## La3Mg2Co [Cmmm]
DFT-r2SCAN results
formation energy: -0.01 eV/atom

## Cs2WS4 (cesium tetrathiotungstate) [P21/m]
r2SCAN+rVV10 results
formation energy: -1.20 eV/atom

## BaB2S4 [Cccm]
DFT-r2SCAN results
formation energy: -1.12 eV/atom

## Pt2SnSi [Pmmn]
DFT-r2SCAN results
formation energy: -0.62 eV/atom

## WIr3 [Pmmn]
DFT-r2SCAN results
formation energy: -0.34 eV/atom

## MoOSeCl7 [P-1]
r2SCAN+U+rVV10 results
formation energy: -0.85 eV/atom

## Ca2PtSn [P21/m]
DFT-r2SCAN results
formation energy: -0.82 eV/atom

## Zr3NbRu4 [Pmmm]
DFT-r2SCAN results
formation energy: -0.59 eV/atom

## BaIrPdGa2 [P4/nmm]
DFT-r2SCAN results
formation energy: -0.62 eV/atom

## K3BiSe3 [P213]
r2SCAN+rVV10 results
formation energy: -1.13 eV/atom

## Rb2AcBiSe4 [P2/m]
r2SCAN+rVV10 results
formation energy: -1.49 eV/atom

## Ca3RhN3 [P63/m]
DFT-r2SCAN results
formation energy: -0.74 eV/atom